Computed values

crystal & symmetry & method & DOS at the Fermi level (SOC included) [per eV per atom] & SOC-corrected cohesive energy [eV per atom] \\
\hline
tetragonal MnPt$_{5}$ & P4/mmm, No. 123 & r²SCAN & 1.09 & 5.09 \\